Ba3Au4Zn7 in C2/m by r2SCAN → DOS at E_F with SOC 0.44 per eV per atom
Ga₂Pd₅Ca in Immm by r2SCAN → cell volume per atom 17.3 A^3/atom
Sn₃AuTi₁₂ in Pmmm by r2SCAN → nearest-neighbour Ti–Ti distance 2.46 Å, shortest Ti–Au distance 2.83 Å, shortest Ti–Sn distance 2.91 Å
plutonium oxychloride in R3̄m by HSE06 → calculated band gap 2.99 eV